When CuNbRuSn (F-43m) is calculated with r2SCAN, the volume is 16 Å³ per atom.

We ran r2SCAN on Ta4Nb5Pt2 (C2/m) and found that its resistivity times mean free path along worst axis is 18.9 ×10⁻¹⁶ Ω m².

When Mo2Rh5Ir (Amm2) is calculated with r2SCAN, the elastic constant (C11) is 568 GPa, the elastic constant (C12) is 200 GPa, the elastic constant (C13) is 194 GPa, the elastic constant (C22) is 517 GPa, the elastic constant (C23) is 192 GPa and the elastic constant (C33) is 519 GPa.

When Ag₂AlScTe₄ (I-4) is calculated with r²SCAN+SOC, the valence spin splitting is 87 meV, the valence spin splitting coefficient α is 0.23 eV Å and the conduction spin splitting is 0.00 meV.

When Ga₄Pd₂Zr₃ (C2/m) is calculated with r2SCAN, the field gradient Vzz (Pd) is 5.02 ×10²¹ V/m², the field gradient's asymmetry (Pd) is 0.18, the quadrupole coupling size (Pd) is 80.1 MHz and the highest NQR line (Pd) is 23.9 MHz.

We ran r²SCAN+rVV10 on CeK₂LaS₄ (P2/m) and found that its hole mass (along b) is 22 m_e.

We ran r2SCAN on Cr₅Mo₁₁ (Pm) and found that its states at the Fermi level per eV per atom of its element (Mo 4d) is 0.27 and its states at the Fermi level per eV per atom of its element (Cr 3d) is 0.33.

When CeCs₂PmS₄ (P2/m) is calculated with HSE06 (remark: 4f levels left out), the computed band gap is 2.7 eV.

When Co₄GaLa₄ (C2/m) is calculated with r2SCAN, the largest spin moment within a sphere is 1.49 μB.

We ran r2SCAN on Fe₈La₃Mn (R3m) and found that its volume is 17 Å³ per atom.

We ran r²SCAN+rVV10 on K3Ce3GeS8 (R-3m) and found that its band centre from the Fermi level (filled shells, Ge 4s) is -6.06 eV, its electrons per atom (filled shells, Ge 4p) is 1.7, its electrons per atom (filled shells, S 3p) is 4.7 and its band centre from the Fermi level (filled shells, S 3p) is -2.43 eV.

We ran r²SCAN+U on BaO₁₂Ti₆ (P-1) and found that its electrons per atom (filled shells, Ba 5p) is 5.9, its band centre from the valence band top (filled shells, Ba 5p) is -13.62 eV, its electrons per atom (filled shells, Ti 3d) is 1.9, its band centre from the valence band top (filled shells, Ti 3d) is -5.22 eV, its electrons per atom (filled shells, O 2p) is 5.0 and its band centre from the valence band top (filled shells, O 2p) is -4.96 eV.

We ran r2SCAN on Al₂LaY₂ (P4/mbm) and found that its shear modulus is 34.3 GPa, its Young's modulus is 84.7 GPa, its Poisson ratio is 0.24, its density is 4.52 g/cm³, its hydrostatic bulk modulus is 52.8 GPa and its universal anisotropy index is 0.31.

When Rb2Ag4S3 (C2/m) is calculated with r2SCAN, the nearest neighbours (Ag–S) is 2.48 Å and the nearest neighbours (Rb–S) is 3.32 Å.

We ran r2SCAN on Ca₂SiZn₃ (Fmmm) and found that its reflectance (450 nm) is 48 %, its reflectance (550 nm) is 59 %, its reflectance (633 nm) is 61 % and its reflectance (650 nm) is 61 %.

We ran r²SCAN+U on Bi2FeAlO6 (R3) and found that its gap slope with pressure is -7.3 meV/GPa, its computed gap slope with log volume is 0.85 eV, its computed least direct gap slope with log volume is 0.49 eV, its log moment slope with log volume is 0.01 and its hydrostatic bulk modulus is 116 GPa.

When La2Ni3ZnP4 (P-4m2) is calculated with r2SCAN, the electrons per atom (filled shells, La 5d) is 2.4, the electrons per atom (filled shells, La 4f) is 0.3, the band centre from the Fermi level (filled shells, La 4f) is -2.27 eV, the electrons per atom (filled shells, Ni 3d) is 8.9, the band centre from the Fermi level (filled shells, Ni 3d) is -2.42 eV and the electrons per atom (filled shells, Zn 3d) is 9.9.

We ran r2SCAN on CrTe₄Ti₂ (C2/m) and found that its elastic constant (C11) is 95.0 GPa, its elastic constant (C12) is 29.0 GPa, its elastic constant (C13) is 28.9 GPa, its elastic constant (C22) is 99.1 GPa, its elastic constant (C23) is 28.9 GPa and its elastic constant (C33) is 98.0 GPa.

When In₂La₂Pd₃Pt (P3m1) is calculated with r2SCAN, the interband ε2 (3 eV) is 10 and the interband ε2 (5 eV) is 8.0.

We ran r²SCAN+rVV10 on GeSr₄Te₅ (I4) and found that its shear modulus is 21.2 GPa, its Young's modulus is 53.1 GPa, its Poisson ratio is 0.25, its density is 4.96 g/cm³, its hydrostatic bulk modulus is 35.9 GPa and its universal anisotropy index is 1.7.

When Cs₂F₆NaPr (Fm-3m) is calculated with r2SCAN (remark: 4f levels left out), the energy above hull is 23 meV/atom and the density is 4.61 g/cm³.

When BCuHf (Cmcm) is calculated with r2SCAN (remark: metallic, and in good metals electrons carry most of the heat), the bulk over shear modulus is 1.59, the longitudinal sound speed is 5.51 km/s, the transverse sound speed is 3.23 km/s, the mean sound speed is 3.58 km/s, the Debye temperature is 460 K and the minimum lattice thermal conductivity is 1.2 W/(m K).

When AlPt₅Sn (P4/mmm) is calculated with r2SCAN, the colour CIELAB (L*) is 83, the colour CIELAB (a*) is 3, the colour CIELAB (b*) is -5 and the colour CIELAB (C*) is 5.

When Pd₁₁SiSr (C2/m) is calculated with r2SCAN, the resistivity times mean free path along worst axis is 18.8 ×10⁻¹⁶ Ω m².